DFT results

crystal, system, theory, remark, quadrupole coupling C_Q of ²H [MHz], field-gradient asymmetry η
amorphous oxide with a metal composition of In:Ga:Zn = 5:1:3, "H atom (of a hydroxyl; nearest O at 0.968 and 2.28 Å; its O has Zn at 2.15 Å (which has 4 O), In at 2.22 Å (6 O), Zn at 2.33 Å (5 O)) at interstitial H (charge -1; as a hydroxyl; nearest metals Zn at 2.5 Å, Zn at 2.8 Å, In at 2.8 Å, In at 2.8 Å and Zn at 2.8 Å)", HSE06 on r²SCAN geometries, "such values missed their lab check, which had only other elements; a learned potential made the glass; it may ionize in a larger cell; metals trap two of the electrons, and in HSE06 such forms are almost never as stable as charge +1; includes a lasting rearrangement of the glass", 0.297, 0.01
non-crystalline In-Zn oxide of metal composition In:Zn = 2:1, "H atom (neighbours Zn at 1.78 Å (which has 3 O), In at 2.06 Å (6 O); nearest O at 2.56 and 2.60 Å) at an O vacancy with one H 2.7 Å away (charge -1; as H on metal; the missing O was bonded to 3 In and 1 Zn; the metals nearest to the vacant site are In at 1.5 Å, In at 2.1 Å, Zn at 2.2 Å, In at 2.4 Å and In at 3.7 Å)", r2SCAN, "such values missed their lab check, which had only other elements; a learned potential made the glass; it may ionize in a larger cell; metals trap two of the electrons, and in HSE06 such forms are almost never as stable as charge +1", 0.026, 0.56
non-crystalline In-Zn oxide of metal composition In:Zn = 1:5, "H atom (neighbours Zn at 1.69 Å (which has 3 O), Zn at 1.72 Å (3 O); nearest O at 2.46 and 2.69 Å; H at 1.53 Å) at two interstitial H from a split H2 (charge 0; as one H on metal and a hydroxyl; the metals nearest to either H are Zn at 1.7 Å, Zn at 1.7 Å, Zn at 2.3 Å, Zn at 2.4 Å and Zn at 2.6 Å)", LAK on r²SCAN geometries, "such values missed their lab check, which had only other elements; a learned potential made the glass; the sign means little, as η is near 1", -0.047, 0.94
amorphous oxide with a metal composition of In:Ga:Zn = 2:1:3, "H atom (of a hydroxyl; nearest O at 1.014 and 1.61 Å; its O has Zn at 2.05 Å (which has 5 O), Zn at 2.09 Å (5 O), In at 2.27 Å (6 O)) at interstitial H (charge -1; as a hydroxyl; nearest metals Zn at 2.2 Å, In at 2.4 Å, In at 2.6 Å, Zn at 2.7 Å and Zn at 2.8 Å)", r2SCAN, "such values missed their lab check, which had only other elements; a learned potential made the glass; it may ionize in a larger cell; metals trap two of the electrons, and in HSE06 such forms are almost never as stable as charge +1", 0.159, 0.09
non-crystalline In-Ga oxide of metal composition In:Ga = 1:5, "H atom (neighbours Ga at 1.58 Å (which has 4 O), Ga at 2.11 Å (4 O); nearest O at 2.34 and 2.39 Å) at interstitial H (charge -1; as H on metal; nearest metals Ga at 1.6 Å, Ga at 2.1 Å, In at 2.9 Å, Ga at 3.0 Å and Ga at 3.0 Å)", LAK on r²SCAN geometries, "such values missed their lab check, which had only other elements; a learned potential made the glass; usually not the lowest form at this charge", 0.075, 0.11
non-crystalline In-Zn oxide of metal composition In:Zn = 1:3, "H atom (neighbours Zn at 1.67 Å (which has 3 O), In at 2.02 Å (4 O); nearest O at 2.77 and 2.84 Å) at an O vacancy holding one H (charge +1; as H on metal; the missing O was bonded to 1 In and 3 Zn; nearest metals Zn at 1.8 Å, In at 2.1 Å, Zn at 2.5 Å, Zn at 2.6 Å and Zn at 2.9 Å)", HSE06 on r²SCAN geometries, "such values missed their lab check, which had only other elements; a learned potential made the glass", 0.057, 0.25
amorphous oxide with a metal composition of In:Ga:Zn = 1:4:1, "H atom (of a hydroxyl; nearest O at 0.984 and 1.55 Å; its O has Ga at 1.92 Å (which has 5 O), Zn at 2.17 Å (5 O), Zn at 2.31 Å (5 O)) at interstitial H (charge -1; as a hydroxyl; nearest metals Ga at 2.5 Å, Zn at 2.5 Å, Ga at 2.5 Å, Ga at 2.5 Å and Ga at 2.7 Å)", LAK on r²SCAN geometries, "such values missed their lab check, which had only other elements; a learned potential made the glass; metals trap two of the electrons, and in HSE06 such forms are almost never as stable as charge +1; includes a lasting rearrangement of the glass", 0.214, 0.04
amorphous oxide with a metal composition of In:Ga:Zn = 1:2:1, "H atom (neighbours Ga at 1.57 Å (which has 3 O); nearest O at 2.70 and 2.73 Å) at an O vacancy holding two H (charge +2; as one H on metal and a hydroxyl; the missing O was bonded to 2 Ga and 1 Zn; nearest metals Ga at 1.6 Å, Zn at 2.7 Å, Ga at 2.8 Å, Ga at 2.8 Å and Ga at 3.1 Å)", HSE06 on r²SCAN geometries, "such values missed their lab check, which had only other elements; a learned potential made the glass", 0.070, 0.07
amorphous oxide with a metal composition of In:Ga:Zn = 1:3:6, "H atom (of a hydroxyl; nearest O at 0.973 and 2.10 Å; its O has Zn at 1.97 Å (which has 4 O), Zn at 2.10 Å (3 O), Zn at 2.12 Å (4 O)) at interstitial H (charge -1; as a hydroxyl; nearest metals Zn at 2.6 Å, Zn at 2.7 Å, Zn at 2.9 Å, Ga at 3.0 Å and In at 3.2 Å)", r2SCAN, "such values missed their lab check, which had only other elements; a learned potential made the glass; it may ionize in a larger cell; metals trap two of the electrons, and in HSE06 such forms are almost never as stable as charge +1", 0.275, 0.04
amorphous oxide with a metal composition of In:Ga:Zn = 4:1:1, "H atom (neighbours Zn at 1.56 Å (which has 3 O), In at 2.35 Å (6 O); nearest O at 2.66 and 2.67 Å) at interstitial H (charge -1; as H on metal; nearest metals Zn at 1.6 Å, In at 2.4 Å, Ga at 2.9 Å, In at 3.0 Å and In at 3.0 Å)", LAK on r²SCAN geometries, "such values missed their lab check, which had only other elements; a learned potential made the glass; usually not the lowest form at this charge", 0.067, 0.22
amorphous Ga-Zn oxide (Ga:Zn = 5:1), "H atom (neighbours Ga at 1.56 Å (which has 3 O); nearest O at 2.44 and 2.55 Å) at an O vacancy with one H 2.9 Å away (charge -1; as H on metal; the missing O was bonded to 3 Ga; the metals nearest to the vacant site are Ga at 1.6 Å, Ga at 1.6 Å, Ga at 2.1 Å, Ga at 3.4 Å and Ga at 3.4 Å)", LAK on r²SCAN geometries, "such values missed their lab check, which had only other elements; a learned potential made the glass; metals trap two of the electrons", 0.073, 0.05
amorphous In-Ga oxide (In:Ga = 1:1), "H atom (neighbours Ga at 1.65 Å (which has 3 O), In at 1.89 Å (4 O); nearest O at 2.80 and 2.82 Å) at an O vacancy holding one H (charge +1; as H on metal; the missing O was bonded to 1 In and 2 Ga; nearest metals Ga at 1.6 Å, In at 2.2 Å, Ga at 2.8 Å, In at 3.4 Å and Ga at 3.6 Å)", r2SCAN, "such values missed their lab check, which had only other elements; a learned potential made the glass; includes a lasting rearrangement of the glass", 0.090, 0.10
non-crystalline Ga-Zn oxide of metal composition Ga:Zn = 2:1, "H atom (neighbours Ga at 1.63 Å (which has 4 O), Zn at 1.75 Å (3 O); nearest O at 2.62 and 2.68 Å) at an O vacancy holding one H (charge -1; as H on metal; the missing O was bonded to 2 Ga and 1 Zn; nearest metals Ga at 1.6 Å, Zn at 1.8 Å, Ga at 3.1 Å, Zn at 3.4 Å and Ga at 3.5 Å)", r2SCAN, "such values missed their lab check, which had only other elements; a learned potential made the glass; metals trap two of the electrons", 0.077, 0.25
amorphous oxide with a metal composition of In:Ga:Zn = 5:1:6, "H atom (neighbours Zn at 1.71 Å (which has 3 O), Zn at 1.74 Å (3 O), Zn at 2.03 Å (3 O); nearest O at 2.66 and 2.83 Å) at an O vacancy holding two H (charge +2; as one H on metal and a hydroxyl; the missing O was bonded to 4 Zn; nearest metals Zn at 1.9 Å, Zn at 1.9 Å, Zn at 2.0 Å, Zn at 2.0 Å and Ga at 3.6 Å)", HSE06 on r²SCAN geometries, "such values missed their lab check, which had only other elements; a learned potential made the glass; the sign means little, as η is near 1", 0.042, 0.95
amorphous InGaZnO4, "H atom (of a hydroxyl; nearest O at 0.965 and 2.56 Å; its O has In at 2.21 Å (which has 6 O), In at 2.22 Å (6 O), Ga at 2.23 Å (5 O)) at interstitial H (charge +1; as a hydroxyl; nearest metals Ga at 2.6 Å, In at 2.7 Å, In at 2.7 Å, Ga at 3.0 Å and Zn at 3.4 Å)", LAK on r²SCAN geometries, "such values missed their lab check, which had only other elements; a learned potential made the glass; includes a lasting rearrangement of the glass", 0.307, 0.03
amorphous In-Ga-Zn oxide (In:Ga:Zn = 1:1:4), "H atom (of a hydroxyl; nearest O at 1.008 and 1.69 Å; its O has Ga at 1.92 Å (which has 5 O), Zn at 2.00 Å (4 O), In at 2.35 Å (6 O)) at interstitial H (charge +1; as a hydroxyl; nearest metals Zn at 2.4 Å, Ga at 2.4 Å, Zn at 2.6 Å, In at 2.7 Å and Ga at 2.8 Å)", r2SCAN, "such values missed their lab check, which had only other elements; a learned potential made the glass; includes a lasting rearrangement of the glass", 0.179, 0.09
amorphous In-Ga-Zn oxide (In:Ga:Zn = 3:2:1), "H atom (neighbours Ga at 1.53 Å (which has 3 O); nearest O at 2.54 and 2.67 Å) at an O vacancy with two H 2.1 and 4.1 Å away (charge +2; as one H on metal and a hydroxyl; the missing O was bonded to 1 In and 2 Ga; the metals nearest to the vacant site are Ga at 2.4 Å, In at 2.5 Å, Ga at 2.6 Å, In at 3.2 Å and In at 3.3 Å)", HSE06 on r²SCAN geometries, "such values missed their lab check, which had only other elements; a learned potential made the glass", 0.090, 0.02
non-crystalline In-Zn oxide of metal composition In:Zn = 5:1, "H atom (neighbours Zn at 1.63 Å (which has 3 O), In at 1.91 Å (5 O); nearest O at 2.74 and 2.79 Å) at an O vacancy holding two H (charge +2; as one H on metal and a hydroxyl; the missing O was bonded to 2 In and 1 Zn; nearest metals Zn at 1.9 Å, In at 2.3 Å, In at 2.5 Å, Zn at 2.7 Å and In at 3.4 Å)", LAK on r²SCAN geometries, "such values missed their lab check, which had only other elements; a learned potential made the glass", 0.069, 0.32
non-crystalline Ga-Zn oxide of metal composition Ga:Zn = 1:1, "H atom (neighbours Ga at 1.65 Å (which has 3 O), Zn at 2.05 Å (3 O), Zn at 2.11 Å (3 O); nearest O at 2.82 and 2.90 Å) at an O vacancy holding two H (charge +2; as one H on metal and a hydroxyl; the missing O was bonded to 1 Ga and 2 Zn; nearest metals Ga at 1.7 Å, Zn at 2.1 Å, Zn at 2.1 Å, Zn at 2.9 Å and Zn at 3.8 Å)", r2SCAN, "such values missed their lab check, which had only other elements; a learned potential made the glass", 0.055, 0.49
non-crystalline In-Ga oxide of metal composition In:Ga = 1:2, "H atom (of a hydroxyl; nearest O at 0.974 and 1.96 Å; its O has Ga at 1.83 Å (which has 4 O), In at 2.19 Å (6 O)) at interstitial H (charge -1; as a hydroxyl; nearest metals Ga at 2.5 Å, In at 2.7 Å, Ga at 2.8 Å, Ga at 3.0 Å and In at 3.1 Å)", HSE06 on r²SCAN geometries, "such values missed their lab check, which had only other elements; a learned potential made the glass; metals trap two of the electrons, and in HSE06 such forms are almost never as stable as charge +1", 0.263, 0.09
amorphous oxide with a metal composition of In:Ga:Zn = 1:3:2, "H atom (of a hydroxyl; nearest O at 0.973 and 2.22 Å; its O has Ga at 1.98 Å (which has 3 O), Ga at 2.14 Å (5 O), In at 2.26 Å (5 O)) at interstitial H (charge -1; as a hydroxyl; nearest metals Ga at 2.4 Å, Ga at 2.7 Å, Ga at 2.7 Å, Zn at 2.7 Å and Zn at 2.7 Å)", r2SCAN, "such values missed their lab check, which had only other elements; a learned potential made the glass; metals trap two of the electrons, and in HSE06 such forms are almost never as stable as charge +1; includes a lasting rearrangement of the glass", 0.274, 0.03
non-crystalline In-Zn oxide of metal composition In:Zn = 1:2, "H atom (of a hydroxyl; nearest O at 0.968 and 2.25 Å; its O has Zn at 1.96 Å (which has 5 O), Zn at 2.02 Å (4 O), Zn at 2.03 Å (4 O)) at interstitial H (charge +1; as a hydroxyl; nearest metals Zn at 2.5 Å, Zn at 2.6 Å, Zn at 2.6 Å, Zn at 2.7 Å and Zn at 2.9 Å)", HSE06 on r²SCAN geometries, "such values missed their lab check, which had only other elements; a learned potential made the glass", 0.290, 0.02